{"compound": "Si(100)-(2×1):H with one H per dimer atom", "system": "reaction SiH2I2 → SiH2I* + I* (opening one of the surface's Si-Si bonds), 1.18 nm² of surface per supercell", "method": "rev-vdW-DF2//r²SCAN+rVV10", "remark": "not checked against measurements", "reaction energy (from the separated reactants to the adsorbed products) [eV]": -0.33}
{"compound": "Au_ads on free-standing monolayer puckered SnS", "method": "HSE", "remark": "such sites, shapes and spins missed their lab check", "net spin moment (charge +1) [μB]": 0.0, "distance from the Au atom to its nearest neighbour, S (charge +1) [Å]": 2.36, "height of the Au atom above the sheet's outer atomic plane (charge +1) [Å]": 0.99, "Bader charge of the Au atom (charge +1) [e]": -0.13, "net spin moment (charge 0) [μB]": 1, "distance from the Au atom to its nearest neighbour, S (charge 0) [Å]": 2.44}
{"compound": "β-Si3N4(10-10) slab with 4.5 HF adsorbed per nm² of its initially bare face", "system": "periodic surface cell, 1.32 nm² in area", "method": "r²SCAN+rVV10", "remark": "a rebuilt layer, which a real surface needn't reach", "mean Bader charge before the modification (surface Si bonded to 1 F of the added atoms) [e]": 3.12, "mean Bader charge after the modification (surface Si bonded to 1 F of the added atoms) [e]": 3.26, "mean length of the intact back bonds to N before the modification (surface Si bonded to 1 F of the added atoms) [Å]": 1.666, "mean length of the intact back bonds to N after the modification (surface Si bonded to 1 F of the added atoms) [Å]": 1.720}
{"compound": "a-InGaZnO4 at a low density of 4.75 g/cm³", "system": "O atom (neighbours Ga at 1.88 Å (which has 3 O), Zn at 2.08 Å (4 O), In at 2.18 Å (5 O), In at 2.48 Å (6 O); 2.57 Å from the defect) at an O vacancy holding one H (charge +1; as H on metal; the missing O was bonded to 2 Ga and 1 Zn; nearest metals Ga at 1.7 Å, Ga at 1.9 Å, Zn at 2.3 Å, Ga at 3.6 Å and In at 3.8 Å)", "method": "r²SCAN", "remark": "not checked against measurements; a learned potential made the glass; without the cell's charged background, about 0.2 eV higher per unit of positive charge; with the core hole its sign may differ", "initial-state O 1s binding-energy shift (relative to its element's mean in the defect-free film) [eV]": 0.78, "initial-state O 1s binding-energy shift (relative to the same atom without the defect) [eV]": 0.98}
{"compound": "gas-phase reaction Mo(N(CH3)2)4 → Mo(N(CH3)2)3 + N(CH3)2", "method": "a collision-limit estimate on PBE0-D3(BJ) with Lindemann falloff", "remark": "not checked against measurements; the products need a change of spin", "log10 of an upper bound on the rate constant in s⁻¹ (300 °C, in 100 Pa of N2)": -3.7}
{"compound": "amorphous ternary oxide containing indium and zinc in a mole ratio of 1 to 5", "system": "O atom (bonded to 1 In and 3 Zn at 1.94 to 2.42 Å), defect-free, melt-quenched sample 1", "method": "r²SCAN", "remark": "such values missed their lab check; a learned potential made the glass", "quadrupole coupling C_Q of ¹⁷O [MHz]": 3.95, "field-gradient asymmetry η": 0.55}
{"compound": "clean W(110)", "system": "reaction Si(nPr)(OMe)3 → C6H15O3Si* + H* (by C-H scission; Si(nPr)(OMe)3 = trimethoxy(propyl)silane), 1.13 nm² supercell, gas pressure 10 Pa", "method": "transition-state theory on optB88-vdW//r²SCAN+rVV10", "remark": "r2SCAN+rVV10 missed its lab check on sticking probabilities; other bonds change too; the adsorbed molecule has a nearly broken bond; with estimated vibrations", "log10 of the net rate per site in s⁻¹, ignoring competing reactions (150 °C)": 4.3, "log10 of the net rate per site in s⁻¹, ignoring competing reactions (250 °C)": 4.3, "log10 of the net rate per site in s⁻¹, ignoring competing reactions (350 °C)": 4.2, "log10 of the net rate per site in s⁻¹, ignoring competing reactions (450 °C)": 4.2}
{"compound": "polar orthorhombic (Pca21) HfO2 with Sr on 6.25% of the cation sites and compensating vacancies on 3.12% of the O sites", "system": "biaxially strained (+2%) (111) film, one Hf30Sr2O62 special quasi-random supercell, monodomain state, direction 1 the long axis and direction 3 the polar axis, with P measured from fluorite", "method": "r²SCAN+rVV10", "remark": "not checked against measurements; the polar phase is strongly distorted", "elastic constant C11 [GPa]": 300, "elastic constant C22 [GPa]": 366, "elastic constant C33 [GPa]": 381, "elastic constant C23 [GPa]": 115, "elastic constant C13 [GPa]": 92, "elastic constant C12 [GPa]": 108}
{"compound": "magnesium- and zirconium-codoped wurtzite AlN, with 25% and 25% of cation sites occupied, respectively", "system": "no applied stress, one SQS realization with cell contents Al24Mg12Zr12N48, uniformly poled (one domain)", "method": "GGA-PBEsol", "remark": "not checked against measurements", "elastic constant C11 [GPa]": 253, "elastic constant C12 [GPa]": 136, "elastic constant C13 [GPa]": 125, "elastic constant C33 [GPa]": 141, "elastic constant C44 [GPa]": 90}
{"compound": "the reaction SiBr* → Br* + Si* on Si-terminated tetragonal WSi2(112)", "method": "optB88-vdW//rev-vdW-DF2", "remark": "the same calculation in rev-vdW-DF2 missed its lab check", "activation barrier from the adsorbed reactant [eV]": 0.20}
{"compound": "HfF4(100) with one added HfF4 unit", "system": "ligand transfer F* + AlCl(CH3)2 → Cl* + AlF(CH3)2, which hands Cl to the added Hf atom (originally bonded to 6 F), periodic surface cell, 1.52 nm² in area", "method": "transition-state theory on RPBE//r²SCAN+rVV10", "remark": "r2SCAN+rVV10 missed its lab check on barriers; a barrierless path may exist; a higher saddle may lie on the way; a lower path may exist; the products lie above the transition state", "log10 of the rate constant of crossing the barrier in s⁻¹ (from the adsorbed state, 150 °C)": 6.7, "log10 of the rate constant of crossing the barrier in s⁻¹ (from the adsorbed state, 250 °C)": 7.8, "log10 of the rate constant of crossing the barrier in s⁻¹ (from the adsorbed state, 350 °C)": 8.6}
{"compound": "Ba-doped, O-deficient anatase TiO2 (1 Ba_Ti + 1 V_O in 16 f.u.)", "system": "lowest in energy of the arrangements tried, cell shape and volume relaxed, space group P1", "method": "GGA-PBEsol", "remark": "not checked against measurements; the anatase cell is partly reconstructed", "calculated band gap [eV]": 2.22}
{"compound": "t-Hf0.5Zr0.5O2 (space group P42/nmc) with uncompensated vacancies on 4.69% of the O sublattice", "system": "zero stress, one Hf16Zr16O61 special quasirandom structure (SQS)", "method": "r²SCAN+rVV10", "remark": "this method missed its lab check", "mean static permittivity (at fixed strain)": 57.4, "lowest principal static permittivity (at fixed strain)": 18.3, "middle principal static permittivity (at fixed strain)": 70.2, "highest principal static permittivity (at fixed strain)": 83.8}
{"compound": "polar orthorhombic (Pca21) ZrO2 with La on 6.25% of the cation sites and Nb on 6.25% of the cation sites", "system": "(001) film at -2% biaxial strain, one quasi-random Zr28La2Nb2O64 cell, single domain, axis 1 the long one and 3 along the polarization as counted from fluorite", "method": "r²SCAN+rVV10", "remark": "not checked against measurements", "piezoelectric constant d33,f of a clamped film (along its normal) [pm/V]": -3.63}
{"compound": "excess Ba atom in non-crystalline SiO2", "system": "net charge +2, mean of the cells", "method": "r²SCAN", "remark": "a learned potential made the glass", "Bader charge of Ba (at the transition state of migration) [e]": 1.75, "net spin moment (at the transition state of migration) [μB]": 0, "distance from Ba to its nearest atom (at the transition state of migration) [Å]": 2.59, "strain energy of the glass (at the transition state of migration) [eV]": 1.45}
{"compound": "bixbyite In2O3", "space_group": "#206", "system": "H-O pair (H_{i}–O_{i}), in the q = -1 charge state", "method": "r²SCAN", "Bader charge of In (mean over 3 atoms 4.3 Å from the defect's centre) [e]": 1.93}